DFT results

Task: estimate the r2SCAN+rVV10 result for Sr4AuBi2Sb2 (space group C2/m).
Answer: volume 34.8 Å³/atom

Task: estimate the r2SCAN result for MgIrIn (space group Fddd).
Answer: volume 19.4 Å³/atom

Task: estimate the r2SCAN result for Ga2SeS2 (space group Cc).
Answer: volume 23.3 Å³/atom

Task: estimate the r2SCAN result for TiW3 (space group Fm-3m).
Answer: volume 15.8 Å³/atom

Q: What does r2SCAN+rVV10 give for Rb2NaScCl6 (space group Fm-3m)?
A: The volume is 27.1 Å³/atom.

Task: estimate the r2SCAN+rVV10 result for WSe6AtCl6 (space group P-1).
Answer: volume 27.8 Å³/atom

Task: estimate the r2SCAN result for CaIrZn11 (space group C2/m).
Answer: volume 15.4 Å³/atom

Task: estimate the r2SCAN result for SrSiF6 (space group R-3).
Answer: volume 13.7 Å³/atom

Q: What does r2SCAN give for Pd5Zn (space group R32)?
A: The volume is 14.7 Å³/atom.

Task: estimate the r2SCAN+rVV10 result for BaPtTe (space group P-6m2).
Answer: volume 28.6 Å³/atom

Q: What does r2SCAN give for GdCo4B (space group P6/mmm)?
A: The volume is 12.4 Å³/atom.

Task: estimate the r2SCAN+rVV10 result for Ce6US12 (space group R-3).
Answer: volume 26.2 Å³/atom

Q: What does r2SCAN give for SrAu6Ge3 (space group R3)?
A: The volume is 21.5 Å³/atom.

Task: estimate the r2SCAN result for La6Zn5Al (space group Cmmm).
Answer: volume 26.7 Å³/atom

Task: estimate the r2SCAN result for LiPuSe2 (space group R-3m).
Answer: volume 24.5 Å³/atom

Q: What does r2SCAN give for CaPdTe (space group P63/mmc)?
A: The volume is 24.1 Å³/atom.